Computed values

1. slab model of the monoclinic Hf0.5Zr0.5O2 (001) surface (P21/c, free-standing, 8 cation layers), alternating Hf and Zr planes, 2 O per surface per 27 Å² cell replaced by 2 F each: r2SCAN+rVV10 (remark: not checked against measurements; the k-mesh can miss a band edge) IP (surface with the higher vacuum level) 9.51 eV, ionisation energy I measured to the lower of the slab's two vacuum levels 9.43 eV, electron affinity (EA) at the higher-vacuum-level face 5.18 eV, electron affinity χ at the face with the lower vacuum level 5.09 eV, theoretical bandgap (counting any surface states) 4.33 eV
2. slab model of the monoclinic HfO2 (111) surface (P21/c, free-standing, 8 cation layers), bare surfaces: r2SCAN+rVV10 (remark: the same calculation in HSE06 missed its lab check; the k-mesh can miss a band edge) IP (bulk VBM, average of both sides) 7.39 eV
3. free-standing (110) slab of tetragonal (P42/nmc) ZrO2 with 6 cation layers, Miller indices referred to a 3.6 × 3.6 × 5.2 Å cell, under -3% biaxial strain, clean surfaces: one-shot HSE06 on r2SCAN+rVV10 orbitals and geometries (remark: this method missed its lab check; it may have no barrier to the lower form; only metastable; the k-mesh can miss a band edge) IP (bulk VBM, average of both sides) 8.98 eV